Simulation summary

Zr₃CN₂ (P6₃/mmc) by r2SCAN -> energy of formation -1.7 eV per atom
LiSrLa3ZnSb2O12 (P1) by r2SCAN -> bulk modulus 123 GPa
Ca₃N₂ (C2/m) by HSE06 -> calculated band gap 2.4 eV [expt.: Ca3N2 (α, anti-bixbyite, Ia-3): band gap 1.55 eV]
Zn₃BeO₄ (210) (Pmn2₁) by r2SCAN -> ionization potential 6.1 eV